Computed values

[HSE (33% exact exchange) with charged-cell correction] SnO doped to 10^17.5 cm⁻³ with lithium and grown at 400 °C with the anion chemical potential a fraction 1 of the way from the anion-poor to the anion-rich limit: acceptor level = 0.0606 eV
[DFT (r2SCAN)] NaScO2 (No. 141): density = 3.68 g/cm³, cohesive energy = 5.73 eV/atom
[r2SCAN] 4H-SiC, doped with 10^19 cm⁻³ B, grown at 2000 °C with anion share 1: log10 of the holes per cm³ = 18.20, log10 of the compensating charge per cm³ = 14.22, log10 of the solubility per cm³ = 19.67, supersaturation = -0.491 eV
[DFT-PBE] scheelite-type CaWO4: calculated least direct gap = 4.12 eV
[DFT (r2SCAN)] Ra2ScGaO5 (P63/mmc): density = 7.06 g/cm³, energy above competing phases = -21 meV/atom, cohesive energy = 5.61 eV/atom
[DFT (r2SCAN)] Si: silicon with 1 N and 1 H added, and 3 Si removed, in charge state −2, structure 47e466: energy from the start = -1.98 eV
[DD-r2SCANH with spin-orbit coupling] Tl2ZrBr6 (P4/mnc): calculated band gap = 4.29 eV
[DFT (r2SCAN)] NaBaHO (P4/mmm): volume = 18.9 Å³ per atom